CaSnI$_{4}$ (space group C2/m, monoclinic) was studied in r²SCAN+rVV10, where its layer electron affinity equals 3.33 eV, its layer thickness between outermost nuclei equals 3.63 Å, its layer strain when freed equals 0.0 %, its layer spacing in the crystal equals 6.96 Å and its shortest contact between layers equals 4.20 Å.

The point defect Pd$_\text{i}$ in 3C-silicon carbide (space group F$\bar{4}$3m, cubic) was studied in DD-RSH-CAM (remark: further charges may be stable), where its transition level above valence band (+2/+1) equals 0.25 eV, its transition level below conduction band (+2/+1) equals 2.20 eV, its transition level above valence band (+1/0) equals 1.14 eV and its transition level below conduction band (+1/0) equals 1.32 eV.

Within r2SCAN, the (112) surface of La2CuAuAl6 (space group P4mm) (ending in CuAu over La2Al4 and, on the other side, ending in 2 Al over La2Al4) is found to have a mean surface energy of 1.26 J/m² and a mean tensile surface stress averaged over directions of 1.0 N/m.

Within r2SCAN, the (20-1) surface of Hf3Zr2Fe2 (space group C2/m) (ending in half a plane of Zr over Hf) is found to have a work function of 3.20 eV.